{"compound": "K₂AgI₄", "space_group": "P2₁/m, #11", "method": "r2SCAN+rVV10", "formation enthalpy [eV atom⁻¹]": -1.01}